DFT results

Q: What does r2SCAN+rVV10 give for a surface Ru atom (bonded to 9 Ru, and to F of the adsorbate; level with the adsorbate-free surface's top heavy atom) beside adsorbed atomic F on 1 ML H(fcc)/Ru(0001) (adsorbed at an areal density of 0.99/nm²) (remark: at best metastable, as a reacted form is lower)?
A: The Ru-Ru bond length (min) is 2.63 Å, the maximum Ru–Ru bond length is 2.71 Å and the surface–adsorbate Ru–F bond length is 1.99 Å.